Calculated properties

compound	case	theory	remark	Gibbs free energy of activation from the separated reactants, Ge–O and H–O forming, Ge–H and O–O breaking, H transferred, T = 25 °C [kJ mol⁻¹]
aqueous-phase H₂SO₅ oxidation of the Ge-H bond in the GeH₂(GeH₃)-H cluster model of Ge	+3 explicit H2O, [preassociated etchant] = 1 M, one-step oxidation	ωB97M-V/C-PCM//B3LYP-D4	this method missed its lab check; probably too high, as this functional overestimates saddles with a long O-O bond	154.4